Simulation summary

Compound  Space group  Functional  Total magnetic moment per atom [μB per atom]
InMg9  P-6m2  r²SCAN  0.00
ordered Hf0.875Ti0.125O2  P-1  HSE06  0.00
PdFe7Se16  R-3  r²SCAN  0.07
LaNiO2  P4/mmm  r²SCAN  0.00